Simulation summary

Al in Fm-3m, molybdenum replacing aluminum at the 60-degree (1/2)⟨110⟩ dislocation, Burgers vector 1/2⟨110⟩, line along ⟨110⟩, glide plane (111), one defect per 8.5 Å of line; DFT (PBEsol); shortest interatomic distance to Mo in the bulk crystal 2.77 Å; Löwdin charge of Mo in the bulk 0.12 e